First-principles data

Ga4Al4TeSe3S4 (P3m1); MS-PBEl (remark: doubtful: it includes the strain energy of another functional's geometry); enthalpy of mixing ΔH_mix from the P3m1 end members GaAlTeS and GaAlSeS 0.835 meV per atom
Bi3Sb3Se2Te7 (P1, no. 1); TASK; calculated largest Eg near the Fermi energy 0.895 eV; calculated energy gap between occupied and unoccupied states 0.895 eV
Sr2UCu2S5 (C2/m); r²SCAN; net magnetic moment μ 0.2 μB/atom
Cs2CaCd2Te4 (C2/m), neutral Ca-on-Cd antisite, 36-atom cell; HSE06; calculated largest Eg near the Fermi energy 2.379 eV; calculated energy gap between occupied and unoccupied states 2.379 eV
Ti3Cu2Al4 (001) surface (C2/m, no. 12), 13.5 Å thick film; PET-MAD-S 1.6 (machine-learned potential); surface energy γ 1.8 J/m^2
ordered PbSnSe0.5Te1.5 (P1, no. 1), chlorine on the selenium site, 1 out of 4; r²SCAN (remark: doubtful: it includes the strain energy of another functional's geometry); substitution energy -0.1 eV
ZrSnS2Te2 (P-3m1, no. 164), neutral hydrogen interstitial defect, 24 atoms per supercell; r²SCAN+D3(BJ); density of states within about 0.4 eV of the Fermi energy 0.445 states/eV per atom
Zr3In (P63/mmc), neutral Zr-on-In antisite (site 1 of 2), 32-atom cell; r²SCAN+D3(BJ)-ATM (remark: doubtful: the average over energy may be far from the value at the Fermi level itself, and can even change the other way); density of states within about 0.4 eV of the Fermi energy 0.934 states/eV per atom
Sc6MnAs2 (P-62m, no. 189), neutral oxygen interstitial defect, 27 atoms per supercell; MS1; density of states within about 0.4 eV of the Fermi energy 0.714 states/eV per atom
Rb3RhCl2F4 (C2/m, no. 12); r²SCAN; formation energy per atom -2.3 eV per atom
HgZn5Se3Te3 (P3m1, no. 156), sulfur on the selenium site (site 2 of 3), 1 out of 12; r²SCAN+rVV10+SOC (remark: doubtful: it includes the strain energy of another functional's geometry); substitution energy -0.2 eV
RuCo2PtAl4 (Cmmm, no. 65), neutral aluminum-on-ruthenium antisite, 32 atoms per supercell; r²SCAN; mean outward displacement of first-shell atoms from the defect site 0.095 Å; displacement d_max of the most displaced host atom 0.097 Å
Y4Ge2N (001) surface (I4/mmm, no. 139), 22.6 Å thick film; r²SCAN; electron work function 2.7 eV
FeCoNiB3 (Cm, no. 8), neutral boron vacancy defect (site 4 of 6), 36-atom simulation cell, with respect to the elemental phases; N12 (remark: doubtful: it includes the strain energy of another functional's geometry); formation enthalpy 1.3 eV
RhPt2Ni5 (I4/mmm, no. 139); HSE06; calculated energy gap 0.0 eV
K3ScH2F4 (C2/m, no. 12); r²SCAN (remark: doubtful); conduction-band effective mass 7.13 m_0